Computed values

Formula; Symmetry; Case; Method; Remark; Result
TlAuI6; C2/m; (100) surface, 21.6 Å film; PBEsol; -; ionization energy 5.7 eV
monoclinic In3AlN2As2(010) slab; Cm; film 7.3 angstroms in thickness; r2SCAN; -; surface energy γ 0.4 J/m²
monoclinic Sn2Ge6Se7Te; Pm; -; HSE12s; -; "computed widest DOS gap near the Fermi level E_F 1.146 eV; computed ε(lowest unoccupied) − ε(highest occupied) 1.146 eV"
Ca2YGa6; -; (10-10) slab, ~13 Å thick ({11-20} of the parent hexagonal lattice); HSE06; -; workfunction 4.2 eV
orthorhombic SrMgGe3(001) slab; Cmcm; film 8.1 angstroms in thickness; HSE06; doubtful; workfunction 4.0 eV
RhZn; Pm-3m; (110) surface, 10.5 Å film; BLYP; -; computed band-gap energy 0.0 eV
trigonal CdHgTe2; P3m1; Cd-site Cu (site 3 of 3), 1/9 substitution; optB88-vdW; doubtful: it includes the strain energy of another functional's geometry; substitutional energy 1.0 eV
hexagonal Zr4C2SbS(11-20) slab; P-6m2; film 5.1 angstroms in thickness; HSE06; doubtful: it includes the strain energy of another functional's geometry; surface energy γ 2.0 J/m²